* Co4Ag3SrO12 (Im-3): HSE06 highest Co on-site moment magnitude within atom-centered spheres 1.88 μ_B